First-principles data

Compound	Symmetry	Case	Functional	Remark	Result
Si0.5Ge0.5(100) with all dimers as OH–Si–Ge–H, alternating in orientation along the row	-	N atom (in F2N; bonded to 2 F, and to Ge of the surface) of reacted NF3 (split into F2N (on Ge) and F (on Si)), adsorbate coverage of 0.82 per nm²	HSE06 ΔSCF on r2SCAN+rVV10 geometries	not checked against measurements; one random arrangement of the alloy; other products may be lower; less sure, as electrons probably drifted into a level that the hole pulls down	N 1s core-level shift with respect to N bound to 3 F atoms in gaseous NF3 -7.92 eV
NbB2	P6/mmm	O trapped at a vacancy of B, O next to 1 B, including the vacancy's formation, O taken from O2 gas, removed B referred to the pure element	r2SCAN meta-GGA	not checked against measurements; the real crystal is probably full of vacancies, unlike this ideal one	energy of solution ΔE_sol (ZPE not included) 0.84 eV; ZPE-corrected solution energy 0.87 eV
SiH4 adsorbed on Mo(110) precovered with 6.2 I per nm²	-	1.12 nm² cell	rev-vdW-DF2	this method missed its lab check on clean surfaces; the layer rearranges into a higher form than its reference, and a lower one may exist; it may split as it lands; an adsorbed state may be short-lived	coverage-induced change in adsorption energy from the clean surface (positive if weaker) 2.08 eV
AlN	-	S_N–Si_Al, charge +1, spin 1/2, about Cs symmetry, nucleus: Al with 4 N at 1.89 to 1.93 Å, 3.28 Å from the atom with the most spin	r2SCAN on HSE06 geometries	the isotropic part lacks core polarization	²⁷Al isotropic hyperfine coupling constant 57.0 MHz; b(²⁷Al) = (A∥ − A_iso)/2 2.62 MHz
step CH3CH2OH* → CH2CH2OH* + H* on hfac-precovered Ru(0001) (1.3 hfac/nm²)	-	1.59 nm² cell, hfac: hexafluoroacetylacetonate	optB88-vdW//rev-vdW-DF2	the same calculation in rev-vdW-DF2 missed its lab check on clean surfaces' barriers; any barrier to entering the layer is left out	Ea,app (from the gas-phase reactant) -0.59 eV
GaN	-	P_N–P_N, charge 0, Cs symmetry, local vibrational mode: the 2nd highest of 4, in a phonon gap	r2SCAN meta-GGA	its lab check passed, but had no case like this	harmonic frequency ω 484 cm^-1
amorphous In-Zn oxide (In:Zn = 5:1)	-	O atom (bonded to 3 In and 1 Zn; 3.07 Å from the defect) at an O vacancy (charge +2; the missing O was bonded to 3 In; nearest metals In at 2.3 Å, In at 2.5 Å, In at 3.2 Å, In at 3.6 Å and In at 3.7 Å)	LAK on r2SCAN geometries	such values missed their lab check; a learned potential made the glass; includes a lasting rearrangement of the glass	NQCC C_Q for ¹⁷O -1.79 MHz
single free layer of graphene	-	recoil ejection of C from the surface, out-of-plane outward kick to the highest-lying C, surface bonds 3 C-C, 3.91 nm² cell, T 0 K	r2SCAN molecular dynamics	this method missed its lab check on differences between elements' cohesive energies	threshold recoil energy 20.8 eV; ratio of threshold recoil energy to frozen-atom removal energy 1.35
amorphous GaZnO_x (Ga/Zn = 2/1)	-	O atom (bonded to 4 Ga; to 3 Ga without the defect; 2.65 Å from the defect) at an O vacancy holding two H (charge 0; as two H on metals; the missing O was bonded to 3 Ga; nearest metals Ga at 1.8 Å, Ga at 2.1 Å, Ga at 2.2 Å, Zn at 3.4 Å and Ga at 3.5 Å)	LAK on r2SCAN geometries	such values missed their lab check; a learned potential made the glass	NQCC C_Q for ¹⁷O 3.96 MHz
aqueous Ge(SiH3)2(OH)-SiH3 + NH2O⁻ reaction (Ge–Si cleavage, SiGe cluster model)	-	with 3 extra explicit water molecules and 1 M etchant, via an associative route	B3LYP-D4/C-PCM	this method missed its lab check; ωB97M-V's barriers for Ge and SiGe are far above those from measured etch rates	Gibbs free energy increase at 25 °C between the two points that define the ωB97M-V barrier 91.1 kJ mol⁻¹
the reaction cyclo[CH(SiH2)CHCHCHCH]* → (Cp)* + SiH2* on Mo/Si-terminated tetragonal MoSi2(110)	-	-	r2SCAN+rVV10//rev-vdW-DF2	the same calculation in rev-vdW-DF2 missed its lab check	Ea from the adsorbed reactant 0.81 eV
F⁻-assisted hydrolysis of the Si–O bond in Si(OSiH3)3-OH (SiO2 cluster model) in aqueous solution	-	with 3 extra explicit water molecules and 1 M etchant, via an associative route	ωB97M-V/SMD//B3LYP-D4	this method missed its lab check; the change with temperature is unreliable	ΔG‡(80 °C, largest rise from reactants or any earlier minimum) 85.9 kJ mol⁻¹; log10 of the Eyring rate constant per bond (s⁻¹) at 80 °C and 1 M etchant 0.2
4H-CSi	P63mc	point defect Ca_Si, 4H polytype, charge 0, spin 1, on the quasi-cubic site of Si, about Cs symmetry, nucleus: Si with 4 C at 1.87 to 1.89 Å, 4.49 Å from the atom with the most spin, mean of 2 alike	PBEsol on HSE06 geometries	-	site spin magnetisation (Voronoi-cell integration) 0.009 electrons
nitrogen dangling bond with three Ga neighbours plus an added F atom, near the interface of SiO2 grown on the polar faces of Al0.25Ga0.75N	-	SiO2/Al0.25Ga0.75N interface 2, nitrogen-polar (000-1) orientation of the Al0.25Ga0.75N, 1.1 Å into the Al0.25Ga0.75N	HSE06 hybrid DFT	one site in one model; the passivant also bonds to other atoms; this method missed its lab check	isotropic HFCC (14N) of the atom with the largest spin population, charge state +1 43.6 MHz
O loss from WOF4* to give WF4* and O* on the Si-terminated (112) facet of tetragonal-phase WSi2 already carrying 6.4 Cl adatoms per nm²	-	A = 1.24 nm²	harmonic transition-state theory on r2SCAN+rVV10//rev-vdW-DF2	the same calculation in rev-vdW-DF2 missed its lab check on clean surfaces' barriers; the surface itself rearranges; the layer has a lower arrangement that the search missed; the saddle has no imaginary mode on a rigid slab; may include a further rebuilding of the surface; may be too fast, as any rise to the separated fragments isn't counted	log10 k_fwd (s⁻¹) at 200 °C -7.9; log10 k_fwd (s⁻¹) at 300 °C -4.5; log10 k_fwd (s⁻¹) at 400 °C -2.2
B2H6 adsorbed on bare rutile SnO2(110)	-	coverage 0.78 per nm², intact	r2SCAN+rVV10	at best metastable, as a reacted form is lower in r2SCAN+rVV10	length of the shortest adsorbate-to-surface H-Sn bond 2.24 angstrom; largest-magnitude change in B-H bond length on adsorption (signed) 0.022 angstrom
rearranged form of bare monoclinic ZrO2(001), after replacing 5.6 O per nm² by S	-	reaction O(surface) + H2S(g) → S(surface) + H2O(g), cell area 1.07 nm²	HSE06//r2SCAN+rVV10	not checked against measurements; a rebuilt layer, which a real surface needn't reach	average ΔE of reaction over the coverage range from zero to the present coverage -0.02 eV; interval-averaged reaction energy (coverage from 2.8/nm² to the current coverage) 0.16 eV
sapphire (Al2O3)	-	point defect Os_Al, charge +3, spin 1, about C1 symmetry, nucleus: Al with 6 O at 1.78 to 2.17 Å, 2.92 Å from the atom with the most spin	r2SCAN on HSE06 geometries	-	e²qQ/h of ²⁷Al -4.56 MHz; site spin magnetisation (Voronoi-cell integration) 0.004 electrons
H2 adsorbate on the Ir(111) slab with a pre-existing adlayer of 1.2 Cp rings/nm²	-	A = 1.61 nm²	r2SCAN+rVV10//rev-vdW-DF2	the same calculation in rev-vdW-DF2 missed its lab check on clean surfaces; the clean surface's cell may differ in width	coverage-induced change in adsorption energy from the clean surface (positive if weaker) -0.04 eV
polar orthorhombic (Pca21) ZrO2 with Sc on 12.5% of the cation sites and W on 6.25% of the cation sites	-	zero external stress, random alloy modelled by one Zr26Sc4W2O64 SQS	r2SCAN meta-GGA	not checked against measurements	ε∞ (mean) 5.09
second transition state in the aqueous cleavage of the Si-Cl bond of Si(SiH3)3-Cl (a cluster model of silicon after a halogen's etch) by HF	-	4 further explicit waters, etchant at 1 mol/L, associative path; at this point: Si-Cl breaks	ωB97M-V/SMD//B3LYP-D4	-	Wiberg index of the scissile Si–Cl bond to the leaving group 0.18; charge of the central Si in Knizia's intrinsic atomic orbital scheme 0.46 e; leaving Cl atom charge (IAO) -0.73 e
V_O defect in the vicinity of the interface between Al2O3 and the In-terminated (001) surface of InAs	-	3.2 Å into the amorphous Al2O3 from interface 2, the lower cation-terminated (001) face of InAs against Al2O3, at a site bonded to 3 Al	TASK	one site in one model; shallow levels aren't counted; includes a wider rearrangement of the stack; a nearby site is lower; a lower state of another sort isn't counted; a lower structure may be missing	stable charge state for EF from EV to EC in InAs 2 e
gaseous CFCl2Br	-	name: bromodichlorofluoromethane	binary-encounter-Bethe (BEB) theory on G0W0 levels//ωB97X-D3(BJ)	not checked against measurements	k_ion (Maxwellian electrons, kBT = 2 eV) 2.1e-16 m³/s; k_ion (Maxwellian electrons, kBT = 3 eV) 2.1e-15 m³/s; k_ion (Maxwellian electrons, kBT = 5 eV) 1.6e-14 m³/s; k_ion (Maxwellian electrons, kBT = 10 eV) 8.6e-14 m³/s
hydroxylated α-quartz SiO2(0001) with 9.7 geminal Si–OH per nm²	-	band of the symmetric Si-O stretch of OH bonded to Si (2 modes per cell) at the reacting site before the step O-H* + HfCl4 → O-HfCl3* + HCl, simulation cell of 1.4 nm²	r2SCAN+rVV10	such values missed their lab check in r2SCAN+rVV10; less sure, as it couples to atoms that were held	harmonic band position averaged over modes with intensities as weights 885 cm^-1; ν̃_harm with H replaced by ²H 882 cm^-1
wurtzite AlN:Mg,Hf (25 cation% Mg, 25 cation% Hf, dopants filling adjacent basal cation planes sequentially)	-	no external stress, supercell composition Al24Mg12Hf12N48, one polar domain	DFT-LDA	not checked against measurements	elastic constant C11 274 GPa; elastic constant C12 116 GPa; elastic constant C13 124 GPa; elastic constant C33 232 GPa; elastic constant C44 64 GPa
(110)-oriented CoF2 surface	-	reaction Co* + 2 F* + Hhfac(g) → Co vacancy + CoF(hfac)(g) + HF(g) at a top Co atom (originally bonded to 5 F), cell area 1.25 nm²	RPBE//r2SCAN+rVV10	r2SCAN+rVV10 missed its lab check on which materials etch; its electronic state is in doubt	overall reaction energy per atom removed 1.33 eV
heavily Ta-doped ZnO (P6₃mc) at a doping level of 5.9×10²⁰ cm⁻³ (1.39% of Zn replaced)	-	without spin-orbit coupling, r2SCAN cell size and shape kept as before doping, periodically spaced neutral dopants, local point group 3m	r2SCAN meta-GGA	not checked against measurements; another form is close in energy, and other methods may prefer it	v_doped/v_undoped (band velocity at the Fermi surface, supercell folding corrected) 0.88; spectral weight retained by the unfolded band at EF 73 %; relative Ta weight in the band's Fermi-surface states 0.9 %; projected weight of the undoped band on the atom to be replaced, at the Fermi surface 0.6 %
atomic Cl on the Si/Ti-terminated C54-TiSi2(131) surface	-	lattice constants a < b < c, 1.4 Cl per nm², energetically preferred site	RPBE on rescaled rev-vdW-DF2 geometries	the same calculation in rev-vdW-DF2 missed its lab check on pure metals	chemisorption energy of Cl relative to HCl(g) − ½ H2(g), negative if exothermic -1.66 eV
gaseous BH(NMe2)2	-	name: bis(dimethylamino)borane	G0W0@ωB97X-D3(BJ)//ωB97X-D3(BJ)	not checked against measurements	IE of occupied level 12, numbered from the top with degenerate levels merged 20.4 eV; IE of occupied level 13, numbered from the top with degenerate levels merged 21.3 eV; IE of occupied level 14, numbered from the top with degenerate levels merged 22.9 eV; IE of occupied level 15, numbered from the top with degenerate levels merged 27.8 eV
intermediate species in the vapor-phase ligand exchange of IrCl3 with SiH(CH3)3 producing IrHCl2 and SiCl(CH3)3	-	triplet, whose only reacting bonds are the old Ir-Cl and the new Ir-H	ωB97X-D3(BJ)	-	ΔS with respect to the free reactants at 298 K and 1 bar -165.0 J/(mol K); Ir–Si bond length (additional bond between the reactants) 2.44 angstrom; Mayer bond order (MBO) of the additional Ir–Si bond linking the reactants 0.72; net Hirshfeld charge on the first reactant moiety -0.21 e; Nα − Nβ on the first reactant fragment 1.96
Hf	P63/mmc	Ni solute	optB86b-vdW on r2SCAN geometries	the same calculation in r2SCAN missed its lab check on differences between solutes	equilibrium activation enthalpy of vacancy-assisted diffusion, with its most stable site as the zero of energy 2.90 eV
amorphous In-Zn oxide (In:Zn = 1:5)	-	O atom (neighbours Zn at 1.91 Å (which has 3 O), Zn at 1.93 Å (4 O), Zn at 2.02 Å (4 O), Zn at 2.03 Å (4 O)), defect-free, quenched sample 4, 1 eV broadening, energy scale calibrated to ZnO's measured peak	r2SCAN with half a core hole	such values missed their lab check; a learned potential made the glass	O K-edge absorption threshold (taken at a cross-section of 0.25 Mb) 531.77 eV; O K-edge XAS intensity-weighted average energy (IWAE, 528–548 eV) 539.02 eV; O K-edge XANES peak energy (peak 1 of 2) 534.6 eV; energy position of oxygen K-edge XANES peak 2 of 2 538.3 eV